Computed values

Within r2SCAN meta-GGA, Cu₂LuGdO₂Te₂ (space group P4mm, tetragonal) is found to have a m*_DOS (electrons) of 3.2 m₀, an effective density of states for electrons at room temperature of 1.5e+20 cm⁻³, a gap to the next-higher conduction band in the same spin channel of 0.02 eV, a hole effective mass mp* of 0.51 m₀, a hole density-of-states effective mass of 3.5 m₀ and a VB effective density of states at room temperature of 1.6e+20 cm⁻³.
NiLa₂B₁₀ (space group Pbam, orthorhombic) was studied in r2SCAN meta-GGA, where its mean atoms-in-molecules (AIM) charge on La equals 1.72 e, its mean atoms-in-molecules (AIM) charge on Ni equals 0.02 e and its mean atoms-in-molecules (AIM) charge on B equals -0.35 e.